DFT results

compound & space group & functional & result & experimental value \\
\hline
ZrTiPt & I4mm & PBEsol & lowest optical-branch frequency at the BZ center (negative for an imaginary mode) 120.8 cm-1; e-ph resistivity at 300 K (I ∥ ab) 23.86 μΩ·cm; phonon-induced electrical resistivity in the c direction at 300 K 30.87 μΩ·cm; electron-phonon interaction constant lambda 0.491; mean free path l$_{e}$ of conduction electrons at 300 K 5.307 nm & - \\
Bi2O3 & R-3c & optPBE-vdW & calculated electronic band gap 2.13 eV & Bi2O3 (β): band gap = 2.75 eV (powder, particles about 150 nm) \\
MgCd$_{3}$O$_{4}$ & Pmmm & r²SCAN & mean atomic volume 12.3 A^3/atom & - \\
NaAlSe$_{2}$ & I$\bar{4}$2d & N12 & calculated electronic band gap 2.70 eV & - \\